DFT results

r2SCAN meta-GGA run on orthorhombic TaNb12Rh3 [Pmmm, No. 47] finished: unscreened Drude plasma frequency ħω_p = 3.20 eV, minimum unscreened plasma energy over polarizations = 2.56 eV, energy of the lowest plasmon mode = 10.45 eV, plasmonic quality factor −ε1/ε2 at 633 nm = 0.19, solar-weighted absorptance of an optically thick sample = 32 %, VLT (10 nm film) = 12 %
r2SCAN meta-GGA run on TbAu3Al7 [R-3c] finished: unscreened Drude plasma frequency ħω_p = 3.63 eV, minimum unscreened plasma energy over polarizations = 2.38 eV, energy of the lowest plasmon mode = 15.59 eV, solar-weighted absorptance of an optically thick sample = 43 %, VLT (10 nm film) = 14 %, spectral width of the indefinite-permittivity range = 0.00 eV
r2SCAN meta-GGA run on tetragonal Ti4NbPt5 [P4/mmm, No. 123] finished: unscreened Drude plasma frequency ħω_p = 5.29 eV, minimum unscreened plasma energy over polarizations = 4.99 eV, energy of the lowest plasmon mode = 12.54 eV, plasmonic quality factor −ε1/ε2 at 633 nm = 0.29, solar-weighted absorptance of an optically thick sample = 38 %, VLT (10 nm film) = 21 %
r2SCAN meta-GGA run on tetragonal HfNi2ZnAl4 [I4/mmm, No. 139] finished: unscreened Drude plasma frequency ħω_p = 4.57 eV, minimum unscreened plasma energy over polarizations = 3.59 eV, energy of the lowest plasmon mode = 17.10 eV, solar-weighted absorptance of an optically thick sample = 46 %, VLT (10 nm film) = 27 %, spectral width of the indefinite-permittivity range = 0.00 eV
r2SCAN meta-GGA run on monoclinic MgPt3In2 [P2/m, No. 10] finished: unscreened Drude plasma frequency ħω_p = 6.31 eV, minimum unscreened plasma energy over polarizations = 4.96 eV, energy of the lowest plasmon mode = 14.47 eV, plasmonic quality factor −ε1/ε2 at 633 nm = 0.73, solar-weighted absorptance of an optically thick sample = 33 %, VLT (10 nm film) = 37 %
r2SCAN meta-GGA run on Hf5Zr3 [Pmm2] finished: unscreened Drude plasma frequency ħω_p = 3.84 eV, minimum unscreened plasma energy over polarizations = 3.48 eV, energy of the lowest plasmon mode = 9.14 eV, solar-weighted absorptance of an optically thick sample = 40 %, VLT (10 nm film) = 16 %, spectral width of the indefinite-permittivity range = 0.00 eV
r2SCAN meta-GGA run on tetragonal SrNi2Ge2 [P4/nmm, No. 129] finished: unscreened Drude plasma frequency ħω_p = 4.67 eV, minimum unscreened plasma energy over polarizations = 3.19 eV, energy of the lowest plasmon mode = 14.80 eV, plasmonic quality factor −ε1/ε2 at 633 nm = 0.68, solar-weighted absorptance of an optically thick sample = 37 %, VLT (10 nm film) = 43 %
r2SCAN meta-GGA run on rhombohedral La2Zn17 [R-3m, No. 166] finished: unscreened Drude plasma frequency ħω_p = 4.07 eV, minimum unscreened plasma energy over polarizations = 4.01 eV, energy of the lowest plasmon mode = 12.40 eV, plasmonic quality factor −ε1/ε2 at 633 nm = 0.10, solar-weighted absorptance of an optically thick sample = 33 %, VLT (10 nm film) = 11 %
r2SCAN meta-GGA run on orthorhombic BaMg3Ga2 [Immm, No. 71] finished: unscreened Drude plasma frequency ħω_p = 3.44 eV, minimum unscreened plasma energy over polarizations = 2.72 eV, energy of the lowest plasmon mode = 11.00 eV, solar-weighted absorptance of an optically thick sample = 41 %, VLT (10 nm film) = 13 %, spectral width of the indefinite-permittivity range = 0.00 eV
r2SCAN meta-GGA run on tetragonal SrRh2Ga2 [P4/nmm, No. 129] finished: unscreened Drude plasma frequency ħω_p = 3.57 eV, minimum unscreened plasma energy over polarizations = 2.52 eV, energy of the lowest plasmon mode = 12.79 eV, plasmonic quality factor −ε1/ε2 at 633 nm = 0.41, solar-weighted absorptance of an optically thick sample = 37 %, VLT (10 nm film) = 28 %
r2SCAN meta-GGA run on orthorhombic Nd3NiGa10 [Pmmm, No. 47] finished: unscreened Drude plasma frequency ħω_p = 3.61 eV, minimum unscreened plasma energy over polarizations = 2.14 eV, energy of the lowest plasmon mode = 14.26 eV, solar-weighted absorptance of an optically thick sample = 43 %, VLT (10 nm film) = 18 %, spectral width of the indefinite-permittivity range = 0.00 eV
r2SCAN meta-GGA run on hexagonal LaNi2Rh3 [P6/mmm, No. 191] finished: unscreened Drude plasma frequency ħω_p = 4.73 eV, minimum unscreened plasma energy over polarizations = 4.47 eV, energy of the lowest plasmon mode = 9.80 eV, plasmonic quality factor −ε1/ε2 at 633 nm = 0.47, solar-weighted absorptance of an optically thick sample = 31 %, VLT (10 nm film) = 17 %